Computed values

Cs2AgTaSe4 (Fddd, no. 70), ε_[010] = +1%, uniaxial; DFT (PBEsol); atomic volume 34.3 Å³ per atom
Mn2CoGa (P4mm); r2SCAN meta-GGA; atomic volume 12.9 Å³ per atom
SrLa2CSn (P4/mmm); r2SCAN meta-GGA; atomic volume 29.0 Å³ per atom
CaAl2B2O7 (R32, no. 155), at 4 gigapascals; DFT (PBEsol); atomic volume 12.6 Å³ per atom
Zr6WPt (I4/mmm), -0.8% uniaxial strain along [110]; DFT (PBEsol); atomic volume 19.9 Å³ per atom
MgNb2Ti (P4/mmm, no. 123); HISS+SOC; atomic volume 18.4 Å³ per atom
W6MoRh (Cmmm, no. 65); SevenNet-l3i5 (machine-learned potential); atomic volume 16.0 Å³ per atom
CaLa2Zn3 (P4/mmm, no. 123); N12; atomic volume 25.5 Å³ per atom